Calculated properties

| formula | symmetry | theory | remark | formation energy [eV per atom] |
|---|---|---|---|---|
| VTl3Se4 | No. 217 | vdW-DF2 | - | -0.66 |
| Ga2AlB2Sb5 | R3m | r2SCAN+rVV10+SOC | - | 0.16 |
| AlTi3Ru2 | No. 38 | DFT-PBEsol | doubtful: it relaxed to a cell whose proportions differ from the given one's by over 8% | -0.53 |
| Al2MgSe4 | No. 166 | vdW-DF3-opt2 | - | -0.98 |
| Al2In4As3Sb3 | No. 156 | DFT-r2SCAN | - | -0.28 |
| Sc6As2PSe3 | No. 12 | AM05 | - | -1.63 |
| Al2B2SbAs3 | Cm | MACE-MPA-0 (machine-learned potential) | - | 0.06 |
| Pt2Ir2Sr4C3N | No. 69 | DFT-PBEsol | - | -0.30 |
| HfZr3Zn2 | P4mm | DFT-r2SCAN | - | -0.20 |
| Ca2Mg4PdPt3 | Amm2 | r2SCAN+SOC | doubtful: it includes the strain energy of another functional's geometry | -0.75 |
| AlGaIn3P5 | No. 160 | r2SCAN+rVV10 | doubtful: it includes the strain energy of another functional's geometry | -0.42 |
| CuCo2SrO4 | No. 123 | DFT-r2SCAN | doubtful | -1.41 |